Simulation summary

Calculations on MoO3 [Cc] with r2SCAN, of the electrons alone yield a refractive index of 2.293 and a birefringence of 0.275. Experimentally, MoO3 (Pnma) has a refractive index of 2.3.